the Cu adatom on pseudomorphic 2 ML Ru/Rh(111) was studied in PBEsol (remark: the added element's arrangement is assumed), where its nearest-neighbour distance to Ru at the preferred adsorption site equals 2.49 Å, its height above the topmost atom of the clean surface at the most stable adsorption site equals 1.94 Å, its q_Bader at the most stable adsorption site equals 0.06 e, its Hirshfeld spin moment (absolute value) of the adsorbed atom at its global-minimum adsorption site equals 0.00 μ_B and its hcp-hollow energy minus fcc-hollow energy equals -0.032 eV.

Within r2SCAN+rVV10, one adsorbed Ge atom on an Ru(0001) substrate is found to have a shortest adatom–Ru bond length at the saddle point of the hop with the lowest activation energy of 2.40 Å, a Δz from the clean surface's topmost atom, at the saddle point of the hop with the lowest activation energy of 1.95 Å, a Bader partial charge at the lowest-barrier hop's transition state of 0.19 e and a magnitude of the adatom's Hirshfeld spin moment at the transition state of the lowest-barrier hop of 0.00 μ_B.

a single Mo adatom on one layer of pseudomorphic Ru on Ta(110) was studied in PBEsol (remark: the adatom is metastable, as it's lower once it enters or rearranges the surface; the clean slab's structure differs between functionals; the added element's arrangement is assumed), where its nearest-neighbour distance to Ru at the preferred adsorption site equals 2.35 Å, its height above the topmost atom of the clean surface at the most stable adsorption site equals 1.11 Å, its q_Bader at the most stable adsorption site equals 0.34 e and its Hirshfeld spin moment (absolute value) of the adsorbed atom at its global-minimum adsorption site equals 0.00 μ_B.

an isolated Cu adatom on 1 ML pseudomorphic Ru/Cu(111) was studied in PBEsol (remark: the adatom is metastable, as it's lower once it enters or rearranges the surface; the adatom is partly embedded, or the surface buckles under it; the added element's arrangement is assumed), where its nearest-neighbour distance to Ru at the preferred adsorption site equals 2.43 Å, its height above the topmost atom of the clean surface at the most stable adsorption site equals 1.80 Å, its q_Bader at the most stable adsorption site equals 0.11 e and its Hirshfeld spin moment (absolute value) of the adsorbed atom at its global-minimum adsorption site equals 0.03 μ_B.